First-principles data

crystal  symmetry  system  theory  remark  result
SeTa2  P4/nmm  Cl_Se center, 1 in 8  r2SCAN+D3(BJ)  -  density of states within about 0.4 eV of the Fermi level 0.597 states/eV per atom
MnNb  Pm-3m  -  DFT-LDA  -  density of states within about 0.4 eV of the Fermi level 0.546 states/eV per atom
Hf5Ti2C7  C2/m  Si substituting for C (site 2 of 4), 1 in 21  r2SCAN meta-GGA  -  density of states within about 0.4 eV of the Fermi level 0.155 states/eV per atom
MgOSc3  Pm-3m  -  r2SCAN+D3(BJ)  -  density of states within about 0.4 eV of the Fermi level 0.593 states/eV per atom
Hf3Zr2S8Te2  P-3m1  neutral Zr-on-Hf antisite (site 2 of 2), 45-atom cell  HSE06+D3(BJ)  -  density of states within about 0.4 eV of the Fermi level 0.185 states/eV per atom
D022 Al3V  -  Li_Al center (site 2 of 2), 1 in 27  HISS  doubtful: the average over energy may be far from the value at the Fermi level itself, and can even change the other way  density of states within about 0.4 eV of the Fermi level 0.287 states/eV per atom
Sr7Ag3  P63mc  -  DFT (PBEsol)  -  density of states within about 0.4 eV of the Fermi level 0.872 states/eV per atom
AuHfNb  P4/nmm  Ta_Hf center, 1 in 8  WC  -  density of states within about 0.4 eV of the Fermi level 0.784 states/eV per atom
Ba2NRuZn  P4/mmm  C_N center, 1 in 6  HISS  -  density of states within about 0.4 eV of the Fermi level 0.481 states/eV per atom
AgBa2Cu  R3m  -  SG4  -  density of states within about 0.4 eV of the Fermi level 0.766 states/eV per atom
WCo2Ni  I-4m2  -  DFT (PBEsol)  -  density of states within about 0.4 eV of the Fermi level 1.046 states/eV per atom; spin polarisation near the Fermi level -27.71 %; largest spin moment on one atom 0.601 μB
AsCoNb  Pnma  V_Co^{×} center, 24-atom cell  DFT (PBEsol)  -  density of states within about 0.4 eV of the Fermi level 0.703 states/eV per atom
BrNb24Te7  Cmmm  far pair  DFT (PBEsol)  -  density of states within about 0.4 eV of the Fermi level 0.556 states/eV per atom
Cd3S2SnTe2  Pmm2  -  r2SCAN meta-GGA  -  density of states within about 0.4 eV of the Fermi level 0.136 states/eV per atom
C2TaZr  P3m1  Zr_Ta^{×} center (site 1 of 3), 36-atom cell  HSE06 hybrid DFT  -  density of states within about 0.4 eV of the Fermi level 0.212 states/eV per atom
purple plague (Al2Au)  Fm-3m  Zn_Al center, 1 in 16  rMGGAC  -  density of states within about 0.4 eV of the Fermi level 0.293 states/eV per atom